Formula & System & Method & Remark & Mean length of the stretching bonds [Å] \\
\hline
amorphous SiO$_{2}$ with a surface OH density of 4.1 nm⁻² & band of the O-H stretch of weakly hydrogen-bonded OH bonded to Si (one mode per cell) at the reacting site before the step O-H* + O-HfI3* → (O)2HfI2* + HI (earlier: HfI4 binds at O-H and loses I as HI), 1.5 nm² per periodic cell & rev-vdW-DF2 & one small patch, and a learned potential made the glass & 0.982 \\